{"compound": "splitting of surface-bound SiH2I2 into adsorbed SiHI2 and one hydrogen adatom on the silicon-terminated (10-12) face of NbSi2 precovered with 16.3 fluorine atoms per square nanometer", "system": "1.53 nm² cell", "method": "harmonic transition-state theory on RPBE//rev-vdW-DF2", "remark": "the surface itself rearranges; it may split as it lands; the layer has a lower arrangement that the search missed; the layer rearranges into a higher form than its reference, and a lower one may exist; may include a further rebuilding of the surface; only an estimate, as no saddle converged; the reactant is unbound in this method, so this means little", "log10 k_fwd (s⁻¹) at 200 °C": -14.9, "log10 k_fwd (s⁻¹) at 300 °C": -10.1, "log10 k_fwd (s⁻¹) at 400 °C": -6.7}
{"compound": "the reaction Hf(CpH)Cl* → Hf(CpH)* + Cl* on Hf/N-terminated HfN(100)", "method": "harmonic transition-state theory on r2SCAN+rVV10//rev-vdW-DF2", "remark": "the same calculation in rev-vdW-DF2 missed its lab check on barriers", "log10 k_fwd (s⁻¹) at 200 °C": 2.5, "log10 k_fwd (s⁻¹) at 300 °C": 4.3, "log10 k_fwd (s⁻¹) at 400 °C": 5.6, "log10 of the reverse rate constant in s⁻¹ at 300 °C, per site at unit coverages": 8.5}
{"compound": "reaction Al(N(CH3)2)2(dmap)* → Al(N(CH3)2)(dmap)* + N(CH3)2* on Al-terminated NiAl(100)", "system": "dmap: 1-dimethylamino-2-propoxide", "method": "harmonic transition-state theory on optB88-vdW//rev-vdW-DF2", "remark": "the same calculation in rev-vdW-DF2 missed its lab check on barriers", "log10 k_fwd (s⁻¹) at 200 °C": 5.7, "log10 k_fwd (s⁻¹) at 300 °C": 6.8, "log10 k_fwd (s⁻¹) at 400 °C": 7.6, "log10 of the reverse rate constant in s⁻¹ at 300 °C, per site at unit coverages": 3.8, "log10 of the reactive sticking probability at 300 °C": 0.0}
{"compound": "Si3H8* → SiH3SiHSiH3* + H* step on Si-terminated t-WSi2(112) at a CH3 precoverage of 4.8 nm⁻²", "system": "1.24 nm² cell", "method": "harmonic transition-state theory on rev-vdW-DF2", "remark": "this method missed its lab check on clean surfaces' barriers; the barrier may be too high, as the path starts above the reactants' lowest state; the surface itself rearranges; the layer rearranges into a higher form than its reference, and a lower one may exist", "log10 k_fwd (s⁻¹) at 200 °C": -0.6, "log10 k_fwd (s⁻¹) at 300 °C": 1.7, "log10 k_fwd (s⁻¹) at 400 °C": 3.3, "decadic logarithm of the reactive sticking coefficient at 300 °C in the absence of blocking by the layer": -12.4}
{"compound": "dissociation of adsorbed CH3OH to adsorbed CH2OH and H on Rh(111) with 1.3 preadsorbed acetylacetonate ligands per nm²", "system": "1.57 nm² cell, acac: acetylacetonate", "method": "harmonic transition-state theory on optB88-vdW//rev-vdW-DF2", "remark": "the same calculation in rev-vdW-DF2 missed its lab check on clean surfaces' barriers", "log10 k_fwd (s⁻¹) at 200 °C": 5.6, "log10 k_fwd (s⁻¹) at 300 °C": 6.8, "log10 k_fwd (s⁻¹) at 400 °C": 7.6, "log10 of the reverse rate constant in s⁻¹ at 300 °C, per site at unit coverages": 7.2}
{"compound": "reaction Ni(tmeda)Cl* + AlH(CH3)2Cl* → Ni(tmeda)(CH3)Cl* + AlH(CH3)Cl* on Al-terminated Ni2Al3(10-11)", "system": "tmeda: tetramethylethylenediamine", "method": "harmonic transition-state theory on r2SCAN+rVV10//rev-vdW-DF2", "remark": "the same calculation in rev-vdW-DF2 missed its lab check on barriers; the barrier may be far too high, as the path may not begin at the reactant's lowest pose", "log10 of the forward rate coefficient in s⁻¹ per surface site at 200 °C, for unit coverages of the reactants": -8.3, "log10 of the forward rate coefficient in s⁻¹ per surface site at 300 °C, for unit coverages of the reactants": -4.6, "log10 of the forward rate coefficient in s⁻¹ per surface site at 400 °C, for unit coverages of the reactants": -2.0}
{"compound": "the reaction MoF6* + Si* → MoF5* + SiF* on Mo(111)", "method": "harmonic transition-state theory on RPBE//rev-vdW-DF2", "remark": "the path may rise further; only an estimate, as no saddle converged", "log10 of the forward rate coefficient in s⁻¹ per surface site at 200 °C, for unit coverages of the reactants": 3.1, "log10 of the forward rate coefficient in s⁻¹ per surface site at 300 °C, for unit coverages of the reactants": 4.6, "log10 of the forward rate coefficient in s⁻¹ per surface site at 400 °C, for unit coverages of the reactants": 5.6, "log10 of the reverse rate constant in s⁻¹ at 300 °C, per site at unit coverages": -4.1}
{"compound": "reaction Ni(NO)* → Ni* + NO* on Ni/Si-terminated NiSi(010) (axes b < a < c)", "method": "harmonic transition-state theory on r2SCAN+rVV10//rev-vdW-DF2", "remark": "the same calculation in rev-vdW-DF2 missed its lab check on barriers", "log10 k_fwd (s⁻¹) at 200 °C": 6.7, "log10 k_fwd (s⁻¹) at 300 °C": 7.8, "log10 k_fwd (s⁻¹) at 400 °C": 8.6, "log10 of the reverse rate constant in s⁻¹ at 300 °C, per site at unit coverages": 3.2}
{"compound": "decomposition CHNH2* → NH2* + CH* on θ-CuAl2(101) with Al/Cu termination", "method": "harmonic transition-state theory on rev-vdW-DF2", "remark": "this method missed its lab check on barriers", "log10 k_fwd (s⁻¹) at 200 °C": 3.2, "log10 k_fwd (s⁻¹) at 300 °C": 5.0, "log10 k_fwd (s⁻¹) at 400 °C": 6.4, "log10 of the reverse rate constant in s⁻¹ at 300 °C, per site at unit coverages": -1.7}
{"compound": "CH3* → CH2* + H* step on Al-terminated D0₂₃-ZrAl3(110)", "method": "harmonic transition-state theory on optB88-vdW//rev-vdW-DF2", "remark": "the same calculation in rev-vdW-DF2 missed its lab check on barriers", "log10 k_fwd (s⁻¹) at 200 °C": -0.9, "log10 k_fwd (s⁻¹) at 300 °C": 1.3, "log10 k_fwd (s⁻¹) at 400 °C": 2.9, "log10 of the reverse rate constant in s⁻¹ at 300 °C, per site at unit coverages": -0.1}
{"compound": "elementary step Ru(CH2CHCHCH2)(CO)3* + * → Ru(CH2CHCHCH2)(CO)2* + CO* on Ru(0001)", "method": "harmonic transition-state theory on rev-vdW-DF2", "remark": "this method missed its lab check on barriers; a ligand is bound by another atom than usual", "log10 k_fwd (s⁻¹) at 200 °C": 6.7, "log10 k_fwd (s⁻¹) at 300 °C": 8.0, "log10 k_fwd (s⁻¹) at 400 °C": 8.9}
{"compound": "the reaction Ti(CH3)2Cp2* → Ti(cyclo[CCHCHCHCH])(CH3)2(Cp)* + H* on Si/Ti-terminated C54-TiSi2(131) (axes a < b < c)", "method": "harmonic transition-state theory on rev-vdW-DF2", "remark": "this method missed its lab check on barriers", "log10 k_fwd (s⁻¹) at 200 °C": 4.3, "log10 k_fwd (s⁻¹) at 300 °C": 5.8, "log10 k_fwd (s⁻¹) at 400 °C": 6.8, "log10 of the reactive sticking probability at 300 °C": 0.0}
{"compound": "CH3CH2OH* → CH3CHOH* + H* step on the (111) facet of Ir precovered with 1.9 hfac per nm²", "system": "1.61 nm² cell, hfac: hexafluoroacetylacetonate", "method": "harmonic transition-state theory on optB88-vdW//rev-vdW-DF2", "remark": "the same calculation in rev-vdW-DF2 missed its lab check on clean surfaces' barriers; the barrier may be too high, as the path starts above the reactants' lowest state", "log10 k_fwd (s⁻¹) at 200 °C": 2.9, "log10 k_fwd (s⁻¹) at 300 °C": 4.8, "log10 k_fwd (s⁻¹) at 400 °C": 6.1, "log10 of the reverse rate constant in s⁻¹ at 300 °C, per site at unit coverages": 6.1}
{"compound": "Mo(NH)F4* + H* → Mo(NH)F3* + HF* on the Mo/N-terminated β-Mo2N(001) surface", "method": "harmonic transition-state theory on optB88-vdW//rev-vdW-DF2", "remark": "the same calculation in rev-vdW-DF2 missed its lab check on barriers; only an estimate, as no saddle converged", "log10 of the forward rate coefficient in s⁻¹ per surface site at 200 °C, for unit coverages of the reactants": -7.7, "log10 of the forward rate coefficient in s⁻¹ per surface site at 300 °C, for unit coverages of the reactants": -3.9, "log10 of the forward rate coefficient in s⁻¹ per surface site at 400 °C, for unit coverages of the reactants": -1.2}
{"compound": "reaction Sc(Me-amd)(Cp)* → Sc(Me-amd)* + (Cp)* on Sc/Si-terminated ScSi(010) (axes c < a < b)", "system": "Me-amd: N,N'-dimethylacetamidinate", "method": "harmonic transition-state theory on r2SCAN+rVV10//rev-vdW-DF2", "remark": "the same calculation in rev-vdW-DF2 missed its lab check on barriers", "log10 k_fwd (s⁻¹) at 200 °C": -4.5, "log10 k_fwd (s⁻¹) at 300 °C": -1.5, "log10 k_fwd (s⁻¹) at 400 °C": 0.7, "log10 of the reverse rate constant in s⁻¹ at 300 °C, per site at unit coverages": 8.6}
{"compound": "reaction Ru(acac)3* → Ru(acac)2* + acac* on Al-terminated RuAl(100) precovered with 11.2 H per nm²", "system": "1.61 nm² cell, acac: acetylacetonate", "method": "harmonic transition-state theory on rev-vdW-DF2", "remark": "this method missed its lab check on clean surfaces' barriers; may be too fast, as any rise to the separated fragments isn't counted", "log10 k_fwd (s⁻¹) at 200 °C": 6.6, "log10 k_fwd (s⁻¹) at 300 °C": 7.9, "log10 k_fwd (s⁻¹) at 400 °C": 8.8}
{"compound": "CHCHCHCHC(ads) → CCHCHCHC(ads) + H(ads) on Si-terminated Mo5Si3(110)", "method": "harmonic transition-state theory on optB88-vdW//rev-vdW-DF2", "remark": "the same calculation in rev-vdW-DF2 missed its lab check on barriers", "log10 k_fwd (s⁻¹) at 200 °C": 7.6, "log10 k_fwd (s⁻¹) at 300 °C": 8.7, "log10 k_fwd (s⁻¹) at 400 °C": 9.5, "log10 of the reverse rate constant in s⁻¹ at 300 °C, per site at unit coverages": 6.1}
{"compound": "the reaction CH2C(CH2)NC* → CH2CCH2* + CN* on Ni-terminated δ-Ni2Si(100) (axes b < a < c) precovered with 8.6 SiCl per nm²", "system": "1.05 nm² cell", "method": "harmonic transition-state theory on RPBE//rev-vdW-DF2", "remark": "the layer has a lower arrangement that the search missed; the layer rearranges into a higher form than its reference, and a lower one may exist", "log10 k_fwd (s⁻¹) at 200 °C": -14.5, "log10 k_fwd (s⁻¹) at 300 °C": -10.1, "log10 k_fwd (s⁻¹) at 400 °C": -6.9}
{"compound": "the reaction Ni(CH2CHCH2)(Cp)* → Ni(CH2CHCH)(Cp)* + H* on Si-terminated NiSi2(111) precovered with 5.2 H per nm²", "system": "1.15 nm² cell", "method": "harmonic transition-state theory on RPBE//rev-vdW-DF2", "remark": "may be too fast, as any rise to the separated fragments isn't counted", "log10 k_fwd (s⁻¹) at 200 °C": 2.3, "log10 k_fwd (s⁻¹) at 300 °C": 4.3, "log10 k_fwd (s⁻¹) at 400 °C": 5.6, "decadic logarithm of the reactive sticking coefficient at 300 °C in the absence of blocking by the layer": -13.2}
{"compound": "reaction Co(tmeda)Cl2* → Co(CH3N(CH2)CH2CH2N(CH3)CH3)Cl2* + H* on Co/Si-terminated CoSi(100) precovered with 3.8 I per nm²", "system": "1.56 nm² cell, tmeda: tetramethylethylenediamine", "method": "harmonic transition-state theory on optB88-vdW//rev-vdW-DF2", "remark": "the same calculation in rev-vdW-DF2 missed its lab check on clean surfaces' barriers; the search may have missed a lower arrangement of the layer; may be too fast, as any rise to the separated fragments isn't counted", "log10 k_fwd (s⁻¹) at 200 °C": -2.7, "log10 k_fwd (s⁻¹) at 300 °C": -0.1, "log10 k_fwd (s⁻¹) at 400 °C": 1.7}
{"compound": "SiCl4(ads) → SiCl3(ads) + Cl(ads) on Si-terminated IrSi(011), axes b < a < c, at an Si precoverage of 7.6 nm⁻²", "system": "1.57 nm² cell", "method": "harmonic transition-state theory on optB88-vdW//rev-vdW-DF2", "remark": "the same calculation in rev-vdW-DF2 missed its lab check on clean surfaces' barriers; the saddle is mainly another motion than the bond's breaking; may be too fast, as any rise to the separated fragments isn't counted", "log10 k_fwd (s⁻¹) at 200 °C": 7.4, "log10 k_fwd (s⁻¹) at 300 °C": 8.2, "log10 k_fwd (s⁻¹) at 400 °C": 8.8, "log10 of the reactive sticking probability at 300 °C": -3.2}
{"compound": "the reaction HBr* → Br* + H* on Al-terminated Al3Ti(110) precovered with 8.6 Br per nm²", "system": "1.4 nm² cell", "method": "harmonic transition-state theory on optB88-vdW//rev-vdW-DF2", "remark": "the same calculation in rev-vdW-DF2 missed its lab check on clean surfaces' barriers; the surface itself rearranges; the layer rearranges into a lower form than its reference; the layer has a lower arrangement that the search missed; counts from the reactant's rearranged layer; may include a further rebuilding of the surface", "log10 k_fwd (s⁻¹) at 200 °C": 1.2, "log10 k_fwd (s⁻¹) at 300 °C": 3.0, "log10 k_fwd (s⁻¹) at 400 °C": 4.2}
{"compound": "cyclo[CH2CH2CH2CH2CH2CH2CHCH]* → cyclo[CH2CH2CH2CHCH2CH2CHCH]* + H* on Pt(111)", "method": "harmonic transition-state theory on rev-vdW-DF2", "remark": "this method missed its lab check on barriers", "log10 k_fwd (s⁻¹) at 200 °C": 3.9, "log10 k_fwd (s⁻¹) at 300 °C": 5.4, "log10 k_fwd (s⁻¹) at 400 °C": 6.4, "log10 of the reverse rate constant in s⁻¹ at 300 °C, per site at unit coverages": 4.7, "log10 of the reactive sticking probability at 300 °C": 0.0}
{"compound": "F transfer from adsorbed SiFI2 to the Mo/Si-terminated tetragonal MoSi2(110) surface to give SiI2* and F*", "method": "harmonic transition-state theory on r2SCAN+rVV10//rev-vdW-DF2", "remark": "the same calculation in rev-vdW-DF2 missed its lab check on barriers", "log10 k_fwd (s⁻¹) at 200 °C": -3.3, "log10 k_fwd (s⁻¹) at 300 °C": -0.5, "log10 k_fwd (s⁻¹) at 400 °C": 1.5, "log10 of the reverse rate constant in s⁻¹ at 300 °C, per site at unit coverages": 6.5}
{"compound": "the reaction Sc(N(CH3)2)3* → Sc(N(CH3)2)2* + N(CH3)2* on Al/Sc-terminated Al3Sc(111) precovered with 3.4 CH3CH(CH2)CH3 per nm²", "system": "2.03 nm² cell", "method": "harmonic transition-state theory on r2SCAN+rVV10//rev-vdW-DF2", "remark": "the same calculation in rev-vdW-DF2 missed its lab check on clean surfaces' barriers; the saddle has no imaginary mode on a rigid slab; may be too fast, as any rise to the separated fragments isn't counted", "log10 k_fwd (s⁻¹) at 200 °C": -4.1, "log10 k_fwd (s⁻¹) at 300 °C": -1.8, "log10 k_fwd (s⁻¹) at 400 °C": -0.3, "decadic logarithm of the reactive sticking coefficient at 300 °C in the absence of blocking by the layer": -12.2}
{"compound": "the reaction SiF3N(CH3)2* → N(CH3)2* + SiF3* on Si-terminated HfSi(210) (axes b < c < a)", "method": "harmonic transition-state theory on optB88-vdW//rev-vdW-DF2", "remark": "the same calculation in rev-vdW-DF2 missed its lab check on barriers; DFT didn't follow the whole path", "log10 k_fwd (s⁻¹) at 200 °C": 8.2, "log10 k_fwd (s⁻¹) at 300 °C": 9.0, "log10 k_fwd (s⁻¹) at 400 °C": 9.5, "log10 of the reverse rate constant in s⁻¹ at 300 °C, per site at unit coverages": 4.7, "log10 of the reactive sticking probability at 300 °C": -0.6}
{"compound": "the reaction H2* → 2 H* on Al-terminated γ-TiAl(110) precovered with 7.3 I per nm²", "system": "1.37 nm² cell", "method": "harmonic transition-state theory on optB88-vdW//rev-vdW-DF2", "remark": "the same calculation in rev-vdW-DF2 missed its lab check on clean surfaces' barriers; the surface itself rearranges; the layer rearranges into a lower form than its reference; an adsorbed state may be short-lived; counts from the reactant's rearranged layer; the search may have missed a lower arrangement of the layer; may include a further rebuilding of the surface; the saddle is mainly another motion than the bond's breaking", "log10 k_fwd (s⁻¹) at 200 °C": 1.0, "log10 k_fwd (s⁻¹) at 300 °C": 2.6, "log10 k_fwd (s⁻¹) at 400 °C": 3.7, "log10 of the reverse rate constant in s⁻¹ at 300 °C, per site at unit coverages": -9.1}
{"compound": "H-elimination step cyclo[CCCCHCHCH]* → cyclo[CCCCCHCH]* + H* on a Ti5Si3(0001) slab with Si/Ti termination", "method": "harmonic transition-state theory on r2SCAN+rVV10//rev-vdW-DF2", "remark": "the same calculation in rev-vdW-DF2 missed its lab check on barriers; run without spin, with rev-vdW-DF2's change with spin added; the program warned about an electronic state", "log10 k_fwd (s⁻¹) at 200 °C": -11.1, "log10 k_fwd (s⁻¹) at 300 °C": -6.8, "log10 k_fwd (s⁻¹) at 400 °C": -3.7, "log10 of the reverse rate constant in s⁻¹ at 300 °C, per site at unit coverages": -5.2}
{"compound": "Ta(CH3)3Cl2* → Ta(CH3)3Cl* + Cl* on TaSi2(10-12), Si-terminated, 3.9 N(CH3)2 nm⁻² precoverage", "system": "1.53 nm² cell", "method": "harmonic transition-state theory on rev-vdW-DF2", "remark": "this method missed its lab check on clean surfaces' barriers; may be too fast, as any rise to the separated fragments isn't counted", "log10 k_fwd (s⁻¹) at 200 °C": -2.3, "log10 k_fwd (s⁻¹) at 300 °C": 0.1, "log10 k_fwd (s⁻¹) at 400 °C": 1.9, "decadic logarithm of the reactive sticking coefficient at 300 °C in the absence of blocking by the layer": -13.3}
{"compound": "the reaction Co(iPr-dad)2* → Co(iPr-dad)* + iPr-dad* on Si-terminated CoSi2(111) precovered with 16.1 Si per nm²", "system": "1.49 nm² cell, iPr-dad: 1,4-diisopropyl-1,4-diazabutadiene", "method": "harmonic transition-state theory on rev-vdW-DF2", "remark": "this method missed its lab check on clean surfaces' barriers; the surface itself rearranges; only an estimate, as no saddle converged; may be too fast, as any rise to the separated fragments isn't counted", "log10 k_fwd (s⁻¹) at 200 °C": -4.6, "log10 k_fwd (s⁻¹) at 300 °C": -1.6, "log10 k_fwd (s⁻¹) at 400 °C": 0.5, "log10 of the reactive sticking probability at 300 °C": -8.8}
{"compound": "reaction Al(N(CH3)2)(hfac)* → Al(N(CH3)2)* + hfac* on Al/Cu-terminated η2-CuAl(001) (axes b < c < a)", "system": "hfac: hexafluoroacetylacetonate", "method": "harmonic transition-state theory on r2SCAN+rVV10//rev-vdW-DF2", "remark": "the same calculation in rev-vdW-DF2 missed its lab check on barriers; the barrier may be too low, as DFT didn't follow the whole path", "log10 k_fwd (s⁻¹) at 200 °C": -6.1, "log10 k_fwd (s⁻¹) at 300 °C": -2.7, "log10 k_fwd (s⁻¹) at 400 °C": -0.2, "log10 of the reverse rate constant in s⁻¹ at 300 °C, per site at unit coverages": 6.0}